When a germanium dopant on an antimony site in BiSbTe3 (P2/m) (alloy with an ordered atomic arrangement) is calculated with r2SCAN+rVV10 with HSE06 band edges + a hydrogenic model with r2SCAN's band mass (remark: an unsure finite-size correction; spin-orbit coupling matters here, and is left out; this method missed its lab check), the acceptor ionization energy (−1/0) is 0.00 eV and the acceptor level (−1/0) below Ec is 0.60 eV. When a tungsten dopant on an indium site in IGZO (ZnInGaO4) (R3m) (ordered approximant, q = +2 defect with 1 unpaired e⁻, 1E20 defects/cc, free-carrier scattering not included) is calculated with HSE06 (partly with r2SCAN force constants) + T-matrix and Boltzmann transport (remark: the same calculation in r2SCAN missed its lab check on dopants that give free carriers; the defect's scattering is probably a little low; leaves out scattering by the defect's spin or reorientation; the change in the bonds probably reaches beyond the atoms calculated; the real, disordered material conducts heat much less well), the avg. phonon-defect scattering rate (ΔIFC only, f = 0.5 THz) is 0.025 ns⁻¹, the avg. phonon-defect scattering rate (ΔIFC only, f = 1 THz) is 0.40 ns⁻¹, the avg. phonon-defect scattering rate (ΔIFC only, f = 1.5 THz) is 2.7 ns⁻¹, the avg. phonon-defect scattering rate (ΔIFC only, f = 2 THz) is 21 ns⁻¹, the avg. phonon-defect scattering rate (ΔIFC only, f = 3 THz) is 60 ns⁻¹ and the avg. phonon-defect scattering rate (ΔIFC only, f = 4 THz) is 95 ns⁻¹. When the band of the symmetric Si-C stretch of CH3 bonded to Si (mixed with the motion of the slab's own bonds; one mode per cell) at the reacting site after the step O-H* + SiMe3(OEt) → O-SiMe2(OEt)* + CH4 on amorphous SiO2 with 4.1 OH per nm² (1.5 nm² cell) is calculated with r2SCAN+rVV10 (remark: such values missed their lab check in r2SCAN+rVV10; one small patch, and a learned potential made the glass; the product may have lower forms; less sure, as it couples to atoms that were held), the harmonic frequency ω is 732 1/cm. We ran r²SCAN on pentatitanium trisilicide (Ti5Si3) (P6_3/mcm) (Mn5Si3 prototype, fully relaxed shear in the (01-10)[0001] slip system) and found that its volumetric strain at a shear strain of 1.4% is 0.0 %, its volumetric strain at a shear strain of 3.5% is 0.1 %, its volumetric strain at a shear strain of 7% is 0.2 %, its volumetric strain at a shear strain of 10.5% is 0.5 %, its volumetric strain at a shear strain of 14% is 0.9 % and its volumetric strain at a shear strain of 17.5% is 1.5 %. We ran rev-vdW-DF2 on CH3Br adsorbed on the (131) surface of C54-phase TiSi2 with mixed Si/Ti termination (lattice parameters a < b < c) and found that its ΔE_ZPE upon adsorption is 0.02 eV, its adsorbate net charge from Bader charge analysis is -0.02 e, its ΔWF on adsorption, 1.11 nm² per adsorbate is -0.57 eV and its maximum harmonic vibrational wavenumber of the adsorbate is 3104 1/cm. When aluminium nitride (AlN) (F-43m) (tensile axis ∥ [111], all other σij = 0) is calculated with HSE06 on r2SCAN geometries (remark: the same calculation in r2SCAN missed its lab check), the ideal tensile strength estimated at the r2SCAN peak strain is 43.0 GPa. We ran harmonic transition-state theory on r2SCAN+rVV10//rev-vdW-DF2 on the reaction RhCp(CO)2* → RhCp(CO)* + CO* on Rh(100) (remark: the same calculation in rev-vdW-DF2 missed its lab check on barriers; a ligand is bound by another atom than usual; an adsorbate's ring lies on the surface, and has nearly left its metal) and found that its 300 °C reverse rate constant per site at unit coverages, log10(k/s⁻¹) is 7.6. When a Ga atom (bonded to 4 O; 3.76 Å from the defect) at an O vacancy with one H 2.6 Å away (charge -1; as H on metal; the missing O was bonded to 4 Zn; the metals nearest to the vacant site are Zn at 1.5 Å, Zn at 1.6 Å, Zn at 1.8 Å, Zn at 2.1 Å and Zn at 3.5 Å) in amorphous gallium zinc oxide with an atomic Ga:Zn ratio of 1:2 is calculated with r²SCAN (remark: such values missed their lab check; a learned potential made the glass; metals trap two of the electrons, and in HSE06 such forms are almost never as stable as charge +1), the gallium-71 quadrupolar coupling C_Q is 18.9 MHz and the electric-field-gradient (EFG) asymmetry η is 0.68. When BH2 on acac-precovered Ru(10-15) (1.8 acac/nm²) (1.69 nm² cell, acac: acetylacetonate) is calculated with RPBE//rev-vdW-DF2 (remark: the same calculation in rev-vdW-DF2 missed its lab check on clean surfaces), the ΔEf [BH3(g)/H2(g) reference] is -2.28 eV. When Zn on Ge's site in rutile GeO2 (P42/mnm) (net spin 2 μB at charge 0 and 1 μB at charge -1, in a metastable form at charge 0) is calculated with HSE06, the acceptor ionization energy (−1/0) is 0.34 eV and the acceptor level (−1/0) below Ec is 3.43 eV. We ran PBEsol + Kubo-Greenwood on chemical (antisite) disorder in AlSc2 (P6_3/mmc) (S_LRO = 0.76, versus 1 for the ordered crystal and 0 for random site occupancy, static ions, orientational average) (remark: not checked against measurements) and found that its ρ_res is 182 micro-ohm cm. When polar o-Hf0.25Zr0.75O2 with 6.25% of the cations replaced by La and 1.56% of the O sites left vacant as compensation (stress-free cell, one SQS of composition Zr23Hf7La2O63, uniform +P to -P reversal, polar ↔ spacer layers) is calculated with PBEsol (remark: not checked against measurements), the barrier height for polarization switching is 38.0 meV per formula unit, the energy of the switched state relative to the initial state, with the dopant sites unchanged is 24.8 meV per formula unit and the ½ΔP on switching, c-axis component is 46.0 μC cm⁻². We ran rev-vdW-DF2//r2SCAN+rVV10 on the reaction Cd* + 2 F* + 2 HI(g) → Cd vacancy + CdI2(g) + 2 HF(g) at a top Cd atom (originally bonded to 7 F) on (111) surface of CdF2 (simulation cell with a 1.50 nm² cross-section parallel to the surface) (remark: r2SCAN+rVV10 missed its lab check on which materials etch) and found that its ΔE_rxn per atom removed (overall reaction) is 1.44 eV. When the reaction Si-O + H2S → Si-SH + H-O of one molecule with one Si-O bond in organosilicate glass (SiCOH) with one methyl group to each Si (modelled as Si22C22O33H66) (at one 1.64 Å bond picked for a low transition state, with the attacked Si bonded to 3 O and 1 C, and the leaving O to 2 Si at an angle of 127° to the bond) is calculated with transition-state theory on r2SCAN+rVV10 (remark: not checked against measurements; the glass is a bond-switching model; may be several orders of magnitude too high; rough, as the saddle's unstable mode wasn't resolved; no tunnelling or back reaction), the log10 of the reaction rate constant k in s⁻¹ at 25 °C, starting from the molecular precursor state beside the bond is -19.6 and the log10 of the reaction rate per bond in s⁻¹ at 25 °C, in equilibrium with the gas at 1 bar is -19.9. We ran HSE06 on chlorine at an interstitial site in Al3InP4 (P-43m) (alloy with an ordered atomic arrangement) and found that its nearest-neighbour Cl–P distance, charge state +1 is 2.13 angstrom and its nearest-neighbour Cl–Al distance, charge state -1 is 2.35 angstrom. When a free-standing (101)-oriented anatase TiO2 film (I41/amd, 6 cation layers thick) (bare 2×1 supercell of 39 Å² with 1 Si substituting for Ti, dopants in the surface cation layer) is calculated with PBEsol on r2SCAN+rVV10 geometries (remark: the same calculation in r2SCAN+rVV10 missed its lab check), the Si segregation energy relative to the slab centre (negative if favourable) is 0.137 eV per Si.